Calculated properties

formula	symmetry	case	theory	result
TiMo$_5$CuAg	Pmm2	-	DFT-PBEsol	bulk modulus 220 GPa
BaTaNbO$_6$	Cm	+1.5% uniaxial strain along [001], other dimensions held	DFT-PBEsol	calculated band gap 3.60 eV